intermetallic RhCu4Al5 [No. 12] by SCAN+rVV10 => density of states within about 0.2 eV of the Fermi energy 0.265 states/eV per atom
C11b AlCr2 [No. 139], uniaxial [001] strain of +1% by r²SCAN+rVV10 => density of states within about 0.2 eV of the Fermi energy 0.768 states/eV per atom, Fermi velocity averaged over the Fermi surface 3.086 10⁵ m/s, strain energy per atom 0.862 meV per atom, uniaxial normal stress (compression negative) 2.441 GPa
hafnium titanium niobium nitride (Hf2Ti2NbN5) [No. 166], biaxial ε_∥ = +2.4%, (0001) plane by HSE06 => density of states within about 0.2 eV of the Fermi energy 0.262 states/eV per atom, strain energy per atom 18.01 meV per atom, half-trace of the in-plane stress tensor (compression negative) 11.20 GPa
NbFeAs [P-62m] by r2SCAN (remark: not the ground state; doubtful: it relaxed to a cell whose proportions differ from the given one's by over 8%) => density of states within about 0.2 eV of the Fermi energy 0.420 states/eV per atom, spin polarization ratio near the Fermi energy 16.28 %, shear modulus (VRH average) 78.61 GPa, aggregate Young's modulus Y (VRH) 206.7 GPa, elastic modulus C11 263.8 GPa, elastic modulus C12 129.8 GPa
intermetallic Mn4NiAl5 [No. 123], biaxial ε_∥ = +1%, (100) plane by PBEsol => density of states within about 0.2 eV of the Fermi energy 0.505 states/eV per atom, spin polarization ratio near the Fermi energy -33.12 %, highest spin magnetic moment among all atomic sites 2.263 Bohr magnetons, strain energy per atom 2.013 meV per atom, half-trace of the in-plane stress tensor (compression negative) 2.587 GPa
TiNi3SiGe [P-6m2] by vdW-DF2 => density of states within about 0.2 eV of the Fermi energy 0.788 states/eV per atom
WRu4NiAl2 [R-3m], +2.4% biaxial strain in the (10-10) plane, other dimensions held by HSEsol => density of states within about 0.2 eV of the Fermi energy 0.477 states/eV per atom
titanium hafnium vanadium nitride (Ti2HfVN4) [No. 160], biaxial ε_∥ = +1.5%, (0001) plane by r2SCAN => density of states within about 0.2 eV of the Fermi energy 0.501 states/eV per atom, strain energy per atom 7.017 meV per atom, half-trace of the in-plane stress tensor (compression negative) 7.823 GPa
barium indium bismuth antimonide (Ba6InBiSb) [No. 174] by r2SCAN => density of states within about 0.2 eV of the Fermi energy 0.906 states/eV per atom
manganese germanide (Mn3Ge) [No. 221], uniaxial [001] strain of -1.5% by WC => density of states within about 0.2 eV of the Fermi energy 1.123 states/eV per atom, Fermi velocity averaged over the Fermi surface 1.870 10⁵ m/s, spin polarization ratio near the Fermi energy 62.55 %, highest spin magnetic moment among all atomic sites 1.647 Bohr magnetons, E_MCA (positive: easy axis, negative: easy plane) 0.036 meV per atom, magneto-crystalline anisotropy energy (MAE) per volume (positive values favour an easy axis) 0.496 MJ/m³; vs observed: unstrained Mn3Ge (D0_22, I4/mmm): magnetic anisotropy constant = 0.91 MJ/m³ (298 K); unstrained Mn3Ge (hexagonal, P63/mmc): ordered moment = 2 μB (for Mn, neutron diffraction)
La2Ni3 [Cmce] by LDA => density of states within about 0.2 eV of the Fermi energy 0.829 states/eV per atom
intermetallic Zr2Mn3In [No. 166], at 5 gigapascals by r2SCAN => density of states within about 0.2 eV of the Fermi energy 0.866 states/eV per atom
WMoIr2Ni4 [Amm2] by MGGAC => density of states within about 0.2 eV of the Fermi energy 0.793 states/eV per atom
SiMnSe4 [No. 12], at the lattice parameters of TiMnSe4 by HSE06 => density of states within about 0.2 eV of the Fermi energy 0.066 states/eV per atom, spin polarization ratio near the Fermi energy 94.06 %, highest spin magnetic moment among all atomic sites 3.643 Bohr magnetons
rock salt indium monophosphide by WC => density of states within about 0.2 eV of the Fermi energy 0.547 states/eV per atom, Fermi velocity averaged over the Fermi surface 7.446 10⁵ m/s
intermetallic Mn2Al [No. 139], biaxial ε_∥ = +1%, (110) plane by WC => density of states within about 0.2 eV of the Fermi energy 0.954 states/eV per atom, Fermi velocity averaged over the Fermi surface 2.082 10⁵ m/s
Cs3O4F [No. 139], at 2 gigapascals by SCAN+rVV10 => density of states within about 0.2 eV of the Fermi energy 1.375 states/eV per atom
intermetallic VNi7 [No. 187] by r2SCAN (remark: doubtful: the average over energy may be far from the value at the Fermi level itself, and can even change the other way) => density of states within about 0.2 eV of the Fermi energy 1.537 states/eV per atom
intermetallic Nb2V3Mo [No. 166], at the lattice parameters of Nb2Cr3Mo by HISS => density of states within about 0.2 eV of the Fermi energy 0.307 states/eV per atom
cobalt nickel gallium antimonide (Co2Ni2GaSb) [No. 187] by PBEsol => density of states within about 0.2 eV of the Fermi energy 0.930 states/eV per atom
rubidium copper nickel fluoride (Rb2CuNiF6) [No. 225] by TASK => density of states within about 0.2 eV of the Fermi energy 0.769 states/eV per atom, spin polarization ratio near the Fermi energy -54.86 %, highest spin magnetic moment among all atomic sites 1.651 Bohr magnetons
NiAuIn4 [P4/mmm] by LDA => density of states within about 0.2 eV of the Fermi energy 0.368 states/eV per atom
intermetallic RhNi5Cu4 [No. 123] by PBEsol => density of states within about 0.2 eV of the Fermi energy 1.387 states/eV per atom, highest spin magnetic moment among all atomic sites 0.429 Bohr magnetons
ZrNbSi2Bi2 [No. 99] by M06-SX => density of states within about 0.2 eV of the Fermi energy 0.201 states/eV per atom